Fe2AlSn [P6/mmm]
functional: r2SCAN
remark: the magnetic order is undecided
magnetization M: 0.53 μB/atom

NiWSiO6 [P1]
functional: r2SCAN+U
remark: the magnetic order is undecided
maximum on-site magnetic moment: 1.71 μB
saturation magnetic polarisation J_s: 0.00 T
lowest energy among non-FM spin configurations, referenced to FM: -3 meV per magnetic atom

BeGeO3 [R-3c]
functional: r2SCAN
heat of formation: -2.15 eV/atom

CaCrN2 [Fdd2]
functional: r2SCAN
magnetization M: 0.50 μB/atom

SrCuC [P1]
functional: r2SCAN
heat of formation: -0.09 eV/atom

Sc7Zr2S11 [C2/m]
functional: r2SCAN+rVV10
crystallographic density D_x: 3.72 g/cc
formation energy with respect to competing phases: 37 meV atom⁻¹
cohesive energy of the solid: 5.90 eV/atom
total DOS at the Fermi energy: 0.33 per eV per atom

BaCoO2 [C2], (112) surface
functional: r2SCAN
remark: may be polar
surface formation energy: 0.72 J/m^2

PbRhO3 [Fd-3m]
functional: r2SCAN
crystallographic density D_x: 9.07 g/cc
formation energy with respect to competing phases: 89 meV atom⁻¹
cohesive energy of the solid: 4.33 eV/atom
total DOS at the Fermi energy: 0.53 per eV per atom